First-principles data

[r2SCAN] MoFe3 [Fm-3m]: R(450 nm) = 55 %, R(550 nm) = 57 %, R(633 nm) = 56 %, R(650 nm) = 56 %
[r2SCAN] PaO(AsO4) [C2/c]: c-axis electron effective mass = 14 m₀
[r2SCAN] Ta2Ni3Ir3 [Pmmm]: Ta 5d electron count per atom (filled states) = 3.9, DOS-weighted average of E − EF over occupied Ta 5d states = -3.96 eV, Ni 3d electron count per atom (filled states) = 8.8, DOS-weighted average of E − EF over occupied Ni 3d states = -2.28 eV, Ir 5d electron count per atom (filled states) = 8.0, DOS-weighted average of E − EF over occupied Ir 5d states = -3.71 eV
[r2SCAN+rVV10] ordered Rb0.5K0.5NaTe [P4mm]: valence-band hole effective mass within the ab plane = 1.1 m₀